{"compound": "hydroxylated α-Al2O3(0001), with 15.3 bridging OH per nm²", "system": "band of the bend of OH bonded to two Al (mixed with the rock of CH3 bonded to Al; the 4th highest in wavenumber of 4 such; one mode per cell) at the reacting site after the step O-SiMe3* + AlMe3 → O-AlMe2* + SiMe4 (earlier: SiMe3(NMe2) binds at O-H and loses NMe2 as HNMe2), 1.4 nm² cell", "method": "r2SCAN+rVV10", "remark": "the product may have lower forms; less sure, as it couples to atoms that were held", "proportion of the band due to the named motion [%]": 24}
{"compound": "cubic indium oxide", "system": "defect pair of a Sn substitutional on In and a vacancy on the In sublattice (SnIn–VIn), 6-fold O-coordinated In site (mean distance 2.18 Å) and 6-fold O-coordinated In site (mean distance 2.19 Å), total magnetic moment 1 μB for q = -1 and 0 μB for q = -2, metastable configuration for q = -2", "method": "HSE06", "remark": "one charge is never the lowest (negative U); the host also self-traps holes; such energies were too low in their lab check", "vertical luminescence energy for valence-band hole capture, initial defect charge -2 [eV]": 0.74}